DFT results

amorphous Si3N4 with 4.3 NH2 and 4.3 NH per nm², reaction N-H* + Ru(tmm)(CO)3 → N-Ru(CO)3(tmm·H)* (Ru(tmm)(CO)3 = tricarbonyl(trimethylenemethane)ruthenium) at a full inhibitor layer of acetic acid (bound by AcOH + NH2* → C2H3O2* + NH3; 4.3 per nm²), less one molecule per cell,, 1.16 nm² cell, gas at 10 Pa by transition-state theory on ωB97M-V//r2SCAN+rVV10 (remark: not checked against measurements; from a constrained structure, not a true saddle; its edge-sharing tetrahedra may be unusually reactive; one patch of a glass that a learned potential made; the slab has a lower form; the true top may be higher; with estimated vibrations) => decadic logarithm of the rate coefficient in s⁻¹ for reaction out of the adsorbed state at 250 °C -1.9
amorphous SiO2 with 4.1 OH per nm², reaction SiMe3(NHSiMe3) → hmds* + H* (by N-H scission, opening one of the surface's Si-O bonds; SiMe3(NHSiMe3) = hexamethyldisilazane), 1.45 nm² cell, gas at 10 Pa by transition-state theory on HSE06-D3(BJ)//r2SCAN+rVV10 (remark: r2SCAN+rVV10 missed its lab check on sticking probabilities; one patch of a glass that a learned potential made; the adsorbed and transition states count from slightly different forms of the surface; the slab has a lower form; with estimated vibrations) => decadic logarithm of the rate coefficient in s⁻¹ for reaction out of the adsorbed state at 250 °C -1.8
a-Al₂O₃ with an OH site density of 7.2 sites/nm², reaction O-[C4H12NSi]* + Mo(NtBu)2(NMe2)2 → O-Mo(NtBu)2(NMe2)* + [C4H12NSi]NMe2 (Mo(NtBu)2(NMe2)2 = bis(tert-butylimido)bis(dimethylamido)molybdenum) at a full inhibitor layer of bis(dimethylamino)dimethylsilane (bound by SiMe2(NMe2)2 + H* → SiC4H12N* + C2H7N; 1.8 per nm²), less one molecule per cell,, supercell area 1.11 nm², p_gas = 10 Pa by transition-state theory on rev-vdW-DF2//r2SCAN+rVV10 (remark: not checked against measurements; an unconfirmed saddle; crowded by its periodic images; one patch of a glass that a learned potential made; other bonds change too; the slab has a lower form; with estimated vibrations) => decadic logarithm of the rate coefficient in s⁻¹ for reaction out of the adsorbed state at 250 °C -8.6
a-HfO₂ with an OH site density of 6.7 sites/nm², reaction triazole → C2H2N3* + H* (by N-H scission; triazole = 1,2,4-triazole), supercell area 1.19 nm², p_gas = 10 Pa by transition-state theory on ωB97M-V//r2SCAN+rVV10 (remark: r2SCAN+rVV10 missed its lab check on sticking probabilities; one patch of a glass that a learned potential made; with estimated vibrations) => decadic logarithm of the rate coefficient in s⁻¹ for reaction out of the adsorbed state at 250 °C 8.8
clean Ru(0001), reaction HfCp(NMe2)3 → Hf(C5H5)(NMe2)2* + NMe2* (HfCp(NMe2)3 = (cyclopentadienyl)tris(dimethylamido)hafnium) at a full inhibitor layer of trimethylamine (bound by NMe3 → C3H8N* + ½ H2; 3.2 per nm²), less one molecule per cell,, supercell area 1.57 nm², p_gas = 10 Pa by transition-state theory on rev-vdW-DF2//r2SCAN+rVV10 (remark: not checked against measurements; an unconfirmed saddle; the inhibitors move aside, over an unknown barrier; with estimated vibrations) => decadic logarithm of the rate coefficient in s⁻¹ for reaction out of the adsorbed state at 250 °C -10.5
bare TiN(100), reaction [C2H5O]* + HfCl4 → Cl* + [C2H5O]HfCl3 at a full inhibitor layer of ethanol (bound by EtOH → C2H5O* + ½ H2; 6.7 per nm²), 1.78 nm² cell, gas at 10 Pa by transition-state theory on rev-vdW-DF2//r2SCAN+rVV10 (remark: not checked against measurements; from a constrained structure, not a true saddle; the constraint may raise the top; with estimated vibrations) => decadic logarithm of the rate coefficient in s⁻¹ for reaction out of the adsorbed state at 250 °C -5.7